Calculated properties

crystal & case & theory & remark & result \\
\hline
amorphous In-Ga-Zn-O (In:Ga:Zn = 1:1:2) & Zn atom (bonded to 4 O at 1.97 to 2.16 Å), defect-free, quenched sample 2 & r2SCAN with semicore states & such values missed their lab check; a learned potential made the glass & nuclear quadrupole coupling constant C_Q of ⁶⁷Zn 21.3 MHz \\
a-InGaZnO$_{4}$ (low density, 5.24 g/cc) & Zn atom (bonded to 4 O at 1.92 to 2.01 Å), defect-free, quenched sample 3 & LAK on r2SCAN geometries & such values missed their lab check; a learned potential made the glass & nuclear quadrupole coupling constant C_Q of ⁶⁷Zn 38.9 MHz \\
In-Zn-O in the amorphous phase (In:Zn at. ratio 1:3) & Zn atom (bonded to 4 O at 1.96 to 2.01 Å), defect-free, quenched sample 3 & r²SCAN & such values missed their lab check; a learned potential made the glass & nuclear quadrupole coupling constant C_Q of ⁶⁷Zn 8.8 MHz; quadrupolar asymmetry 0.71 \\
amorphous In-Ga-Zn oxide (In:Ga:Zn = 1:3:2) & Zn atom (bonded to 4 O at 1.86 to 2.15 Å), defect-free, quenched sample 1 & HSE06 on r2SCAN geometries & such values missed their lab check; a learned potential made the glass; the sign means little, as η is near 1 & nuclear quadrupole coupling constant C_Q of ⁶⁷Zn -25.4 MHz \\